Calculated properties

the aqueous reaction HCl + TiF3(NH2) → NH3 + TiF3Cl, undissociated molecules at 1 mol/L in pure water, no explicit solvent by ωB97M-V/C-PCM//B3LYP-D4 (remark: checked against only a few measurements) → reaction Gibbs energy ΔrG at 25 °C -48.8 kJ mol⁻¹
AuAl2 (purple gold) (space group Fm-3m), Ti-for-Al substitution by r2SCAN (remark: not checked against measurements) → Ti impurity formation energy, referenced to bulk Ti and bulk Al 0.49 eV
a-In–Ga–Zn–O with cation ratio In:Ga:Zn = 3:2:1, Ga atom (bonded to 5 O; 3.54 Å from the defect) at an O vacancy (charge 0; the missing O was bonded to 1 In and 2 Ga; nearest metals Ga at 1.5 Å, In at 1.9 Å, Ga at 2.2 Å, Ga at 3.4 Å and Ga at 3.5 Å) by LAK on r2SCAN geometries (remark: such values missed their lab check; a learned potential made the glass) → C_Q(⁷¹Ga) 12.3 MHz
corundum (aluminum oxide), Sc-for-Al substitution, charge +1, spin 1/2, about C1 symmetry, nucleus: Al with 6 O at 1.82 to 2.01 Å, 2.01 Å from the atom with the most spin by HSE06 → ²⁷Al nuclear quadrupole coupling constant (NQCC) 3.81 MHz, asymmetry parameter of the electric-field-gradient (EFG) tensor 0.73, net spin within the atom's Voronoi cell -0.005 electrons, PAW-sphere s spin population of the atom -0.001 electrons, local p-channel spin population (PAW-sphere projection) -0.002 electrons, d-orbital spin population in the atom's PAW sphere -0.001 electrons